First-principles data

Within RPBE//r²SCAN+rVV10, Ge(100)-p(2×2) + 9.4 N/nm², adsorbed on the bare buckled-dimer surface (surface unit cell of 1.28 nm²) (remark: a rebuilt layer, which a real surface needn't reach; r2SCAN+rVV10 missed its lab check on level shifts) is found to have a ΔV_vac relative to the unmodified surface, referenced to the bulk-like potential in the slab interior of -0.08 eV.
Within HSE06//r²SCAN+rVV10, hydroxylated α-Al2O3(1-102), with 4.1 terminal OH and 4.1 bridging OH per nm², after replacing 5.8 OH per nm² by Br (surface unit cell of 1.22 nm²) (remark: a rebuilt layer, which a real surface needn't reach; the starting surface has a lower form) is found to have a ΔV_vac relative to the unmodified surface, referenced to the bulk-like potential in the slab interior of 2.20 eV.
initially bare 4H-SiC(11-20), after adsorbing 22.4 H per nm² (1.07 nm² cell) was studied in rev-vdW-DF2//r²SCAN+rVV10 (remark: a rebuilt layer, which a real surface needn't reach; r2SCAN+rVV10 missed its lab check on level shifts), where its ΔV_vac relative to the unmodified surface, referenced to the bulk-like potential in the slab interior equals -0.80 eV.
Within rev-vdW-DF2//r²SCAN+rVV10, diamond(111), with one H on each top C atom, after replacing 1.1 H per nm² by F (0.88 nm² cell) (remark: r2SCAN+rVV10 missed its lab check on level shifts) is found to have a ΔV_vac relative to the unmodified surface, referenced to the bulk-like potential in the slab interior of 0.30 eV.
Within HSE06//r²SCAN+rVV10, the fluorinated (111) surface of bixbyite Y2O3 with 3.1 bridging F atoms per nm², following adsorption of 0.5 HF per nm² (surface unit cell of 1.94 nm²) is found to have a ΔV_vac relative to the unmodified surface, referenced to the bulk-like potential in the slab interior of -0.32 eV.
β-Si3N4(10-10) with 4.5 NH2 and 4.5 NH per nm², after replacing 1.5 NH2 per nm² by F (surface unit cell of 1.32 nm²) was studied in HSE06//r²SCAN+rVV10, where its ΔV_vac relative to the unmodified surface, referenced to the bulk-like potential in the slab interior equals 0.42 eV.
α-quartz SiO2(10-10) with 7.6 vicinal silanols per nm², after adsorbing 3.1 HCl per nm² (surface unit cell of 1.31 nm²) was studied in RPBE//r²SCAN+rVV10, where its ΔV_vac relative to the unmodified surface, referenced to the bulk-like potential in the slab interior equals 0.18 eV.
Within RPBE//r²SCAN+rVV10, fluorinated rutile GeO2(110), with 5.6 terminal F and 5.6 bridging F per nm², after adsorbing 1.9 HF per nm² (1.07 nm² cell) (remark: sensitive to the slab's thickness) is found to have a ΔV_vac relative to the unmodified surface, referenced to the bulk-like potential in the slab interior of 0.27 eV.
Within rev-vdW-DF2//r²SCAN+rVV10, initially bare Si(111), with adatoms and rest atoms (2×2), after adsorbing 2.0 HF per nm² (1.53 nm² cell) (remark: a rebuilt layer, which a real surface needn't reach; r2SCAN+rVV10 missed its lab check on level shifts) is found to have a ΔV_vac relative to the unmodified surface, referenced to the bulk-like potential in the slab interior of 0.30 eV.
Within RPBE//r²SCAN+rVV10, initially bare tetragonal SrTiO3(001), TiO2-ended, after replacing 7.4 O per nm² by 2 F each (1.21 nm² cell) (remark: a rebuilt layer, which a real surface needn't reach; the slab may be too thin) is found to have a ΔV_vac relative to the unmodified surface, referenced to the bulk-like potential in the slab interior of 0.00 eV.
hydroxylated monoclinic ZrO2 (001) slab, 7.5 bridging OH per nm², 3.7 OH per nm² replaced by F (surface unit cell of 1.07 nm²) was studied in RPBE//r²SCAN+rVV10, where its ΔV_vac relative to the unmodified surface, referenced to the bulk-like potential in the slab interior equals 0.71 eV.
Within HSE06//r²SCAN+rVV10, AlN(0001) with every outermost Al singly capped (OH:H2O = 3:1), after adsorptive uptake of 2.0 HCl nm⁻² (surface unit cell of 1.00 nm²) (remark: a rebuilt layer, which a real surface needn't reach; the polar slab has an unscreened field; the starting surface has a lower form) is found to have a ΔV_vac relative to the unmodified surface, referenced to the bulk-like potential in the slab interior of 1.29 eV.
a rearranged form of fluorinated wurtzite ZnO(10-10), with F, after adsorbing 4.5 HF per nm² (1.34 nm² cell) was studied in rev-vdW-DF2//r²SCAN+rVV10 (remark: a rebuilt layer, which a real surface needn't reach), where its ΔV_vac relative to the unmodified surface, referenced to the bulk-like potential in the slab interior equals -0.39 eV.
Within rev-vdW-DF2//r²SCAN+rVV10, initially bare anatase TiO2(001), after adsorbing 5.5 HCl per nm² (1.28 nm² cell) (remark: a rebuilt layer, which a real surface needn't reach; the starting surface has a lower form) is found to have a ΔV_vac relative to the unmodified surface, referenced to the bulk-like potential in the slab interior of 0.74 eV.